Computed values

AlOs4Si3 in P4/mmm, No. 123 by r2SCAN → heat of formation -0.42 eV per atom
MnP5Si in P-1, No. 2 by r2SCAN → heat of formation -0.23 eV per atom
As2Co2MnZr in I-42d, No. 122 by r2SCAN → heat of formation -0.52 eV per atom
Fe3Mn2Zr in R3m, No. 160 by r2SCAN → heat of formation -0.05 eV per atom
ordered ZnZr0.25Ti0.75N2 in Cm, No. 8 by r2SCANh → heat of formation -1.06 eV per atom
Co3FeNi4 in I4/mmm, No. 139 by r2SCAN → heat of formation -0.06 eV per atom
Ag2O12Te2ThZn3 in I4_1/acd, No. 142 by r2SCAN → heat of formation -1.57 eV per atom
Cs6Ge6Tl6Zn in R-3, No. 148 by PBEsol → heat of formation -0.14 eV per atom